Within HSE06+BSE, SrHOI [#186] (at 3 GPa) is found to have a real part of the complex refractive index at 589 nm with excitonic effects of 2.040.
Within HSE06+BSE, GaLi$_{2}$BS$_{4}$ [#82] is found to have a real part of the complex refractive index at 589 nm with excitonic effects of 2.450.
B5N4P [I-4] (+2.4% uniaxial strain along [001]) was studied in HSE06+BSE, where its real part of the complex refractive index at 589 nm with excitonic effects equals 2.408.
Al$_{3}$BN$_{4}$ [#215] was studied in HSE06+BSE, where its real part of the complex refractive index at 589 nm with excitonic effects equals 2.222.
Within HSE06+BSE, MgBa$_{2}$F$_{6}$ [#139] (+0.75% biaxial strain in the (001) plane) is found to have a real part of the complex refractive index at 589 nm with excitonic effects of 1.621.
ordered Ga$_{0.25}$Al$_{0.75}$N [#12] (-0.5% biaxial strain in the (001) plane) was studied in HSE06+BSE, where its real part of the complex refractive index at 589 nm with excitonic effects equals 2.397.
Within HSE06+BSE, ordered Mg$_{0.5}$Zn$_{0.5}$O [#129] (-2% biaxial strain in the (001) plane) is found to have a real part of the complex refractive index at 589 nm with excitonic effects of 1.977.
ScSr$_{2}$O$_{3}$Cl [#129] (+3% uniaxial strain along [110], other dimensions held) was studied in HSE06+BSE, where its real part of the complex refractive index at 589 nm with excitonic effects equals 2.016.